{"compound": "Cd3Zn12VSe16(11-20) slab", "space_group": "R3m", "method": "r2SCAN", "surface energy [J/m²]": 0.39}
{"compound": "Ta2V3Si3", "space_group": "I4cm", "system": "(213) surface", "method": "r2SCAN", "surface energy [J/m²]": 2.51}